Computed values

* RhTiLiGe (space group F-43m): DFT-LDA direction-averaged hole mass m_h (harmonic mean) 1.046 mₑ, Voigt–Reuss–Hill shear modulus 80.38 GPa, E_VRH 208.0 GPa, elastic modulus C11 226.1 GPa, elastic modulus C12 138.9 GPa
* Cr3As2O8 (space group P-1): DFT (PBEsol) (remark: not the ground state; doubtful: two programs disagree under PBEsol) largest local spin magnetic moment μ_spin 3.138 Bohr magnetons